compound & symmetry & case & method & result & measured \\
\hline
ZrSiC2 & #186 & - & SevenNet-0 (machine-learned potential) & elastic tensor component C44 41.33 GPa; Poisson's ratio (Hill) 0.349 & - \\
LuSi2 & #191 & neutral vacancy on the silicon sublattice, periodic cell with 36 atoms & optB88-vdW & DOS near E_F (about ±0.4 eV) 0.455 states/eV per atom & - \\
WGe2 & #139 & substitutional aluminum impurity at the germanium site, site fraction 1/18 & revTPSS & DOS near E_F (about ±0.4 eV) 0.265 states/eV per atom & - \\
SnCd2Se2Te & #164 & - & GGA-PBEsol & DOS near E_F (about ±0.2 eV) 0.132 states/eV per atom & - \\
Sr2CuO3 & #71 & (001) surface, t_film = 19.0 Å & PET-MAD-S 1.6 (machine-learned potential) & surface energy γ 0.6 J m-2 & - \\
zinc-blende CdSe & - & (110) surface, t_film = 4.4 Å & GGA-PBE & IP 5.8 eV & CdSe (phase not stated): ionisation energy 6.62 eV (single crystal, (110) face, 1x1 surface) \\
Mn4Ru2SiGe & P-4m2 & - & SevenNet-l3i5 (machine-learned potential) & average volume per atom 13 Å^3/atom & - \\
antifluorite Be2B & #225 & (111) surface, t_film = 13.2 Å & PET-OMat-S (machine-learned potential) & surface energy γ 1.5 J m-2 & - \\